DFT results

When a beryllium dopant on an aluminum site (BeAl) in gold dialuminide [Fm-3m] (element-rich limits at μ_i = μ_i(pure element) or where a vacancy formation energy reaches zero, other compounds neglected) is calculated with optB86b-vdW on r²SCAN geometries (remark: not checked against measurements), the heat of solution of bulk beryllium at the Au-rich limit is 0.22 eV and the heat of solution of bulk beryllium at the Al-rich limit is 0.88 eV.

When a sodium dopant on a zirconium site (NaZr) in zirconium disilicide [Cmcm] is calculated with r2SCAN (remark: not checked against measurements), the solution energy of Na relative to bulk Na and bulk Zr is 3.31 eV.

When a hafnium dopant on an aluminum site (HfAl) in Ti2AlN [P6_3/mmc] is calculated with PBEsol on r²SCAN geometries (remark: not checked against measurements), the solution energy of Hf relative to bulk Hf and bulk Al is 1.22 eV.

We ran DD-PBE0 on r²SCAN geometries on a single interstitial Co atom in a-Na2Si2O5 (q = 0, average of the lowest-energy sites of the cells) (remark: not checked against measurements; a learned potential made the glass; an electronic state is unsure) and found that its dissolution energy with respect to a free Co atom is -0.04 eV.

When a single interstitial Mg atom in a-W2C (initially placed in the largest voids and relaxed, averaged over sites) is calculated with r2SCAN (remark: not checked against measurements; a learned potential made the glass; an estimate, as the glass settled further at some sites), the solution energy referenced to bulk Mg is 0.93 eV.

We ran r2SCAN on an aluminum dopant on a boron site (AlB) in hafnium diboride [P6/mmm] (element-rich limits at μ_i = μ_i(pure element) or where a vacancy formation energy reaches zero, other compounds neglected) (remark: not checked against measurements; may not be converged with the cell's size) and found that its heat of solution of bulk aluminum at the Hf-rich limit is 2.27 eV and its heat of solution of bulk aluminum at the B-rich limit is 3.88 eV.

When an oxygen interstitial (O_i) in nickel monosilicide [Pnma] (preferred site, O from H2O with H2 evolution) is calculated with PBEsol on rescaled r²SCAN geometries (remark: not checked against measurements), the E_sol (no ZPE) is 2.70 eV and the solution energy with zero-point vibrational energy (ZPVE) evaluated at the r2SCAN level is 2.48 eV.

When Ca on W's site in W2C [P-31m] (rich limits set by the pure elements or spontaneous vacancies, ignoring other compounds) is calculated with r2SCAN (remark: not checked against measurements), the heat of solution of bulk calcium at the W-rich limit is 1.02 eV and the heat of solution of bulk calcium at the C-rich limit is 0.98 eV.

When a cadmium dopant on a molybdenum site (CdMo) in trimolybdenum silicide [Pm-3n] is calculated with RPBE on r²SCAN geometries (remark: not checked against measurements), the solution energy of Cd relative to bulk Cd and bulk Mo is 3.37 eV.

We ran RPBE on r²SCAN geometries on a zirconium dopant on a molybdenum site (ZrMo) in molybdenum monophosphide [P-6m2] (element-rich limits at μ_i = μ_i(pure element) or where a vacancy formation energy reaches zero, other compounds neglected) (remark: not checked against measurements) and found that its heat of solution of bulk zirconium at the Mo-rich limit is -0.68 eV and its heat of solution of bulk zirconium at the P-rich limit is -1.94 eV.

We ran r2SCAN on a palladium dopant on a molybdenum site (PdMo) in Mo3Al [Pm-3n] (remark: not checked against measurements) and found that its solution energy of Pd relative to bulk Pd and bulk Mo is 0.94 eV.

When a niobium dopant on an iridium site (NbIr) in iridium monosilicide [Pnma] is calculated with r2SCAN (remark: not checked against measurements), the solution energy of Nb relative to bulk Nb and bulk Ir is 0.85 eV.

We ran rev-vdW-DF2 on r²SCAN+rVV10 geometries on one NH3 molecule in amorphous SiOₓ with x = 1.5 (modelled as Si44O66) (at one cell's lowest site, centred 2.84 Å from the nearest atom of the undisturbed glass, closest contact H to O 2.22 Å) (remark: not checked against measurements; the glass is a bond-switching model) and found that its solution energy (relative to the free gas, negative if bound) is -0.57 eV.

We ran PBEsol on r²SCAN geometries on a single interstitial Rh atom in a-ZnSnO3 (q = -1, midgap Fermi level, mean over the most stable site in each supercell) (remark: not checked against measurements; a learned potential made the glass) and found that its solution energy referenced to bulk Rh is 2.21 eV and its dissolution energy with respect to a free Rh atom is -4.46 eV.

We ran r2SCAN on a cobalt dopant on a titanium site (CoTi) in titanium monosilicide [Pnma] (element-rich limits at μ_i = μ_i(pure element) or where a vacancy formation energy reaches zero, other compounds neglected) (remark: not checked against measurements) and found that its heat of solution of bulk cobalt at the Ti-rich limit is 2.66 eV and its heat of solution of bulk cobalt at the Si-rich limit is 1.05 eV.

We ran rev-vdW-DF2 on r²SCAN+rVV10 geometries on one Cl2 molecule in glassy TiSi2O6 (at the minimum-energy site of one simulation cell, centre 2.98 Å from the closest atom of the guest-free glass, closest contact Cl···O = 3.22 Å) (remark: not checked against measurements; a learned potential made the glass; bonds of the glass change; for the intact gas, which may also react with the glass) and found that its solution energy (relative to the free gas, negative if bound) is -0.47 eV.

When an osmium dopant on an aluminum site (OsAl) in nickel monoaluminide [Pm-3m] (element-rich limits at μ_i = μ_i(pure element) or where a vacancy formation energy reaches zero, other compounds neglected) is calculated with RPBE on r²SCAN geometries (remark: not checked against measurements), the heat of solution of bulk osmium at the Ni-rich limit is 1.18 eV and the heat of solution of bulk osmium at the Al-rich limit is 2.22 eV.

We ran RPBE on rescaled r²SCAN geometries on O trapped at a vacancy of V in V2AlC [P63/mmc] (O next to 3 Al and 1 V, including the vacancy's formation, O taken from O2 gas, removed V referred to the pure element) (remark: not checked against measurements) and found that its E_sol (no ZPE) is 0.44 eV and its solution energy with zero-point vibrational energy (ZPVE) evaluated at the r2SCAN level is 0.49 eV.

We ran r²SCAN+rVV10 on r²SCAN geometries on a single interstitial Rh atom in a-ZrSiO4 (q = 0, average of the lowest-energy sites of the cells) (remark: not checked against measurements; a learned potential made the glass) and found that its solution energy referenced to bulk Rh is 2.39 eV and its dissolution energy with respect to a free Rh atom is -3.39 eV.

We ran r2SCAN on a single interstitial Ta atom in a-NbN (initially placed in the largest voids and relaxed, averaged over sites) (remark: not checked against measurements; a learned potential made the glass; the glass settled further at some sites) and found that its solution energy referenced to bulk Ta is 0.06 eV.

We ran r2SCAN on a single interstitial Y atom in a-Hf41Si11N48 (initially placed in the largest voids and relaxed, averaged over sites) (remark: not checked against measurements; a learned potential made the glass) and found that its solution energy referenced to bulk Y is -0.14 eV.

We ran PBEsol on r²SCAN geometries on a hafnium dopant on a silicon site (HfSi) in titanium disilicide [Cmcm] (lowest-energy inequivalent site) (remark: not checked against measurements) and found that its solution energy of Hf relative to bulk Hf and bulk Si is 1.18 eV.

When an extra Sn atom in porous OSG (SiCOH) with CH3:Si = 2:3 (q = 0, average of the lowest-energy sites of the cells) is calculated with DD-PBE0 on r²SCAN geometries (remark: not checked against measurements; the glass is a bond-switching model), the dissolution energy with respect to a free Sn atom is -0.65 eV.

We ran RPBE on r²SCAN geometries on a ruthenium dopant on a niobium site (RuNb) in niobium disilicide [P6_222] (element-rich limits at μ_i = μ_i(pure element) or where a vacancy formation energy reaches zero, other compounds neglected) (remark: not checked against measurements) and found that its heat of solution of bulk ruthenium at the Nb-rich limit is 0.76 eV and its heat of solution of bulk ruthenium at the Si-rich limit is -0.82 eV.